Computed values

1. niobium rhodium telluride Nb2RhTe6 [C2/m]: r²SCAN+rVV10 Te 5p electron count per atom (filled states) 4.1, centroid of the occupied Te 5p PDOS (E_F = 0) -2.93 eV
2. cesium potassium neptunium sulfide Cs2KNp3S8 [R3m]: r²SCAN+rVV10 volume 33 Å3/atom
3. strontium gallium antimonide Sr5Ga2Sb [I4/mcm]: DFT-r2SCAN d ln μ/d ln V of the magnetic moment μ 0.01, modulus of hydrostatic compression 28.6 GPa
4. Mg4Rh3Zn intermetallic [I4/mmm]: DFT-r2SCAN principal EFG component V_zz at the Mg site -0.50 ×10²¹ V/m², asymmetry parameter of the electric field gradient at Mg 0.20, size of the Mg NMR quadrupolar coupling C_Q 2.41 MHz, maximum magnesium nuclear quadrupole resonance (NQR) frequency 0.717 MHz, principal EFG component V_zz at the Zn site -2.41 ×10²¹ V/m², asymmetry parameter of the electric field gradient at Zn 0.00
5. Cs2Na3I5 [C2/m]: r²SCAN+rVV10 nearest-neighbour bond length d(Na–I) 3.07 Å, nearest-neighbour bond length d(Cs–I) 3.77 Å
6. MgNiIr2 [Cm]: DFT-r2SCAN volume 14 Å3/atom
7. thallium lead lanthanum bromide TlPbLaBr6 [P-31c]: r²SCAN+rVV10 formation energy relative to the convex hull 80 meV atom⁻¹, cohesive energy 3.59 eV/atom, density ρ 4.92 g/cm³, ΔH_f (incl. SOC) -1.469 eV/atom
8. Ca2LaNi6Zn9 intermetallic [P6/mmm]: DFT-r2SCAN optical reflectivity R at 450 nm 48 %, optical reflectivity R at 550 nm 56 %, optical reflectivity R at 633 nm 57 %, optical reflectivity R at 650 nm 58 %
9. Ag2P2O5F2 [C2/c]: r²SCAN+rVV10 stiffness matrix element C11 68.6 GPa, stiffness matrix element C12 27.0 GPa, stiffness matrix element C13 46.5 GPa, stiffness matrix element C22 40.1 GPa, stiffness matrix element C23 33.5 GPa, stiffness matrix element C33 86.6 GPa
10. Pd5Cu4Au4 [I4/m]: DFT-HSE06 theoretical electronic band gap 0.0 eV
11. CoMnAlO4 [P4122]: r²SCAN+U stiffness matrix element C11 319 GPa, stiffness matrix element C12 114 GPa, stiffness matrix element C13 163 GPa, stiffness matrix element C33 269 GPa, stiffness matrix element C44 103 GPa, stiffness matrix element C66 52.4 GPa
12. SrScPt2Ga2 intermetallic [P-3m1]: DFT-r2SCAN volume 21 Å3/atom